Simulation summary

According to PET-OMAD-S+D3(BJ) (machine-learned potential), the S_Se⁰ defect (site 1 of 3) in triclinic Sb₄SSe₃Te₂ (P1) (30-atom supercell, referenced to the pure elements) has a formation energy E_f of -0.13 eV.

According to PBEsol, the Asᵢ⁰ defect in orthorhombic InGa₅As₆ (indium gallium arsenide) (Pmm2) (24-atom supercell, referenced to the pure elements) has a formation energy E_f of 2.82 eV.

At the PBEsol level, the V_O⁰ defect in 2H-AuAlO₂ (P6₃/mmc) (32-atom supercell, referenced to the pure elements) (remark: doubtful) shows a formation energy E_f of 4.12 eV.

According to PBEsol, a neutral Zn vacancy in MgZnO2 (R-3m) (under -3% of biaxial strain in the (0001) plane ({111} on the underlying cubic axes), 28-atom cell, from the pure elements) has a formation energy E_f of 4.76 eV.

At the r2SCAN+D3(BJ) level, the Oᵢ⁰ defect in rhombohedral YCdInO₄ (yttrium cadmium indium oxide) (R3m) (28-atom supercell, referenced to the pure elements) shows a formation energy E_f of 0.47 eV.

According to r²SCAN, the S_Si⁰ defect in tetragonal silicon(IV) sulfide (I-42d) (24-atom supercell, Si-rich conditions) has a formation energy E_f of 5.87 eV.

According to vdW-DF-cx, the V_Zn⁰ defect (site 2 of 2) in hexagonal CdZn₂Se₃ (cadmium zinc selenide) (P6₃mc) (48-atom supercell, referenced to the pure elements) (remark: doubtful: it includes the strain energy of another functional's geometry) has a formation energy E_f of 3.06 eV.

At the r²SCAN level, the V_Mn⁰ defect in rhombohedral Mn₂Co₄GaSi (manganese cobalt gallium silicide) (R-3m) (32-atom supercell, referenced to the pure elements) (remark: doubtful: it includes the strain energy of another functional's geometry) shows a formation energy E_f of 2.92 eV.

According to PBEsol, the V_S⁰ defect (next to 2 Mg and 4 Pb) in triclinic Mg₂Pb₂SSe₃ (P1) (32-atom supercell, referenced to the pure elements) has a formation energy E_f of 2.58 eV.

At the PBEsol level, the V_Li⁰ defect (site 1 of 2) in monoclinic Li₃Al₂GaO₆ (lithium aluminum gallium oxide) (C2/m) (48-atom supercell, referenced to the pure elements) shows a formation energy E_f of 4.99 eV.

According to PET-OMAD-S (machine-learned potential), a neutral C-on-Si antisite (site 1 of 2) in 4H-SiC (P63mc) (32-atom cell, C-rich) has a formation energy E_f of 3.26 eV.

According to rVV10, the V_Nb⁰ defect in rhombohedral Li₂TaNbO₆ (lithium tantalum niobium oxide) (R3) (40-atom supercell, referenced to the pure elements) (remark: doubtful: it includes the strain energy of another functional's geometry) has a formation energy E_f of 16.75 eV.